FePdSn2Pb2 (space group No. 5) / DFT (PBE) (remark: doubtful: it includes the strain energy of another functional's geometry) / energy of mixing from FePdPb4 and FePdSn4 in the I422 structure 21.83 meV/atom